Simulation summary

GFN1-xTB (tight binding) gives zinc-blende SiGe [F-43m] a G_VRH of 38.79 GPa, an aggregate Young's modulus Y (VRH) of 99.49 GPa and an energy relative to the Pmm2 phase of 6.71 meV/atom.

GFN1-xTB (tight binding) gives Ag [Fm-3m] a G_VRH of 21.70 GPa, an aggregate Young's modulus Y (VRH) of 61.18 GPa, a second-order elastic constant C11 of 131.3 GPa, a second-order elastic constant C12 of 104.0 GPa, a second-order elastic constant C44 of 29.62 GPa and a νH of 0.410. In experiments on it, the shear modulus is 29 GPa (fcc), the Young's modulus is 76 GPa (fcc, 293 K), the C11 is 119 GPa (single crystal), the C12 is 89.7 GPa (fcc, single crystal, 298 K), the C44 is 46 GPa (single crystal, 300 K) and the Poisson's ratio is 0.367 (293 K, isotropic aggregate).

DFT (LDA) gives GaP [F-43m] (lattice fixed to that of InP) a G_VRH of 37.87 GPa, an aggregate Young's modulus Y (VRH) of 73.20 GPa, a second-order elastic constant C11 of 67.58 GPa, a second-order elastic constant C12 of 0.52 GPa, a second-order elastic constant C44 of 41.07 GPa and a νH of -0.033. In the lab, unstrained GaP (zincblende, F-43m) shows a shear modulus of 58 GPa (isotropic polycrystal average), a Young's modulus of 142.9 GPa (isotropic polycrystal average) and a Poisson's ratio of 0.307.

PET-MAD-S 1.6+D3(BJ) (machine-learned potential) gives Ga2SeS [P6_3mc] a G_VRH of 21.64 GPa, an aggregate Young's modulus Y (VRH) of 54.20 GPa, a second-order elastic constant C11 of 110.0 GPa, a second-order elastic constant C12 of 31.00 GPa, a second-order elastic constant C13 of 10.49 GPa and a second-order elastic constant C33 of 44.16 GPa.

DFT-r2SCAN gives RbSn2AsBr2 [P-6m2] a G_VRH of 12.10 GPa, an aggregate Young's modulus Y (VRH) of 32.04 GPa, a second-order elastic constant C11 of 39.17 GPa, a second-order elastic constant C12 of 24.33 GPa, a second-order elastic constant C13 of 22.11 GPa and a second-order elastic constant C33 of 60.27 GPa.

MACE-MPA-0 (machine-learned potential) gives NaCu2 [Fd-3m] a G_VRH of 27.36 GPa, an aggregate Young's modulus Y (VRH) of 70.57 GPa, a second-order elastic constant C11 of 87.66 GPa, a second-order elastic constant C12 of 39.97 GPa, a second-order elastic constant C44 of 30.00 GPa and a νH of 0.289.

PBE+D3(BJ) gives InGa3S4 [P3m1] (lattice fixed to that of InGa3Se4) a G_VRH of 12.27 GPa, an aggregate Young's modulus Y (VRH) of 27.70 GPa, a second-order elastic constant C11 of 68.78 GPa, a second-order elastic constant C12 of 11.88 GPa and a second-order elastic constant C13 of 0.28 GPa.